| compound | space group | functional | result |
|---|---|---|---|
| ternary skutterudite Rh₂Ge₃S₃ | R-3, no. 148 | r2SCAN meta-GGA | Rh 4d orbital occupancy per atom 8.2; centroid of the occupied Rh 4d PDOS (E_VBM = 0) -3.24 eV; Ge 4s orbital occupancy per atom 1.5; centroid of the occupied Ge 4s PDOS (E_VBM = 0) -8.66 eV; Ge 4p orbital occupancy per atom 2.3; S 3p orbital occupancy per atom 4.4 |
| Tl₂PuSnS₄ | P2/m, no. 10 | r²SCAN+rVV10 | Tl 6s orbital occupancy per atom 1.9; centre of gravity of the occupied Tl 6s states with respect to the Fermi energy -4.92 eV; Tl 6p orbital occupancy per atom 0.9; Pu 6d orbital occupancy per atom 2.3; Pu 5f orbital occupancy per atom 5.2; centre of gravity of the occupied Pu 5f states with respect to the Fermi energy -1.73 eV |
| Ba₂Ni₅Ge₃ | Ibam, no. 72 | r2SCAN meta-GGA | Ge 4p orbital occupancy per atom 3.4; centre of gravity of the occupied Ge 4p states with respect to the Fermi energy -3.29 eV |
| C₁₂H₁₂NaO₁₂Tb | C222₁, no. 20 | r²SCAN+rVV10 | Tb 5d orbital occupancy per atom 1.2; centroid of the occupied Tb 5d PDOS (E_VBM = 0) -4.14 eV; H 1s orbital occupancy per atom 0.5; centroid of the occupied H 1s PDOS (E_VBM = 0) -5.89 eV; C 2p orbital occupancy per atom 2.4; centroid of the occupied C 2p PDOS (E_VBM = 0) -4.95 eV |
| ZrTiMn₄ | C2/m, no. 12 | r2SCAN meta-GGA | Zr 4d orbital occupancy per atom 3.3; centre of gravity of the occupied Zr 4d states with respect to the Fermi energy -1.74 eV; Ti 3d orbital occupancy per atom 2.9; centre of gravity of the occupied Ti 3d states with respect to the Fermi energy -1.37 eV; Mn 3d orbital occupancy per atom 5.7; centre of gravity of the occupied Mn 3d states with respect to the Fermi energy -2.78 eV |
| Ir2AuSi4 | R-3m | r2SCAN meta-GGA | Ir 5d orbital occupancy per atom 8.1; centre of gravity of the occupied Ir 5d states with respect to the Fermi energy -3.97 eV; Au 5d orbital occupancy per atom 9.5; centre of gravity of the occupied Au 5d states with respect to the Fermi energy -5.23 eV; Si 3p orbital occupancy per atom 2.7; centre of gravity of the occupied Si 3p states with respect to the Fermi energy -4.51 eV |
| YAg2SbS4 | P2/m | r2SCAN meta-GGA | S 3p orbital occupancy per atom 4.8; centroid of the occupied S 3p PDOS (E_VBM = 0) -3.51 eV |
| EuAmZrVO₆ | Cm, no. 8 | r²SCAN+U | Eu 5d orbital occupancy per atom 0.9; centre of gravity of the occupied Eu 5d states with respect to the Fermi energy -5.04 eV; Eu 4f orbital occupancy per atom 6.7; centre of gravity of the occupied Eu 4f states with respect to the Fermi energy -0.47 eV; Am 6d orbital occupancy per atom 1.0; centre of gravity of the occupied Am 6d states with respect to the Fermi energy -5.17 eV |
| TlCaLaCl₆ | P-31c, no. 163 | r²SCAN+rVV10 | Tl 6s orbital occupancy per atom 2.0; centroid of the occupied Tl 6s PDOS (E_VBM = 0) -2.72 eV; Tl 6p orbital occupancy per atom 0.7; La 5d orbital occupancy per atom 1.5; La 4f orbital occupancy per atom 0.2; centroid of the occupied La 4f PDOS (E_VBM = 0) -1.50 eV |
| Rh2InGa | P4/mmm | r2SCAN meta-GGA | Rh 4d orbital occupancy per atom 8.5; centre of gravity of the occupied Rh 4d states with respect to the Fermi energy -2.71 eV; In 5s orbital occupancy per atom 0.9; centre of gravity of the occupied In 5s states with respect to the Fermi energy -7.35 eV; In 5p orbital occupancy per atom 2.0; centre of gravity of the occupied In 5p states with respect to the Fermi energy -4.55 eV |
| Ag₂RuO₄ | C2/m, no. 12 | r2SCAN meta-GGA | Ag 4d orbital occupancy per atom 9.6; centre of gravity of the occupied Ag 4d states with respect to the Fermi energy -3.27 eV; Ru 4d orbital occupancy per atom 5.6; centre of gravity of the occupied Ru 4d states with respect to the Fermi energy -4.26 eV; O 2p orbital occupancy per atom 4.8; centre of gravity of the occupied O 2p states with respect to the Fermi energy -3.95 eV |
| BaTa(BF₄)F₆ | P2/c, no. 13 | r2SCAN meta-GGA | Ba 5p orbital occupancy per atom 6.0; centroid of the occupied Ba 5p PDOS (E_VBM = 0) -8.10 eV; Ta 5d orbital occupancy per atom 2.0; centroid of the occupied Ta 5d PDOS (E_VBM = 0) -3.01 eV; B 2p orbital occupancy per atom 0.8; centroid of the occupied B 2p PDOS (E_VBM = 0) -3.94 eV |
| Ni₆Cu₅As | Immm, no. 71 | r2SCAN meta-GGA | Ni 3d orbital occupancy per atom 8.9; centre of gravity of the occupied Ni 3d states with respect to the Fermi energy -1.67 eV; Cu 3d orbital occupancy per atom 9.7; centre of gravity of the occupied Cu 3d states with respect to the Fermi energy -2.85 eV; As 4s orbital occupancy per atom 1.6; centre of gravity of the occupied As 4s states with respect to the Fermi energy -12.73 eV |
| YbZnF₄ | P2₁/c, no. 14 | r2SCAN meta-GGA | F 2p orbital occupancy per atom 5.6; centre of gravity of the occupied F 2p states with respect to the Fermi energy -6.72 eV |
| La3Pd12Ga | P4/mmm | r2SCAN meta-GGA | La 5d orbital occupancy per atom 2.2; centre of gravity of the occupied La 5d states with respect to the Fermi energy -2.93 eV; La 4f orbital occupancy per atom 0.3; centre of gravity of the occupied La 4f states with respect to the Fermi energy -2.41 eV; Pd 4d orbital occupancy per atom 9.3; centre of gravity of the occupied Pd 4d states with respect to the Fermi energy -2.64 eV |
| ErW(CN)₈·4H₂O | P4/nmm, no. 129 | r²SCAN+rVV10 | O 2p orbital occupancy per atom 5.0; centroid of the occupied O 2p PDOS (E_VBM = 0) -4.17 eV; N 2p orbital occupancy per atom 3.6; centroid of the occupied N 2p PDOS (E_VBM = 0) -2.94 eV; H 1s orbital occupancy per atom 0.4; centroid of the occupied H 1s PDOS (E_VBM = 0) -7.29 eV |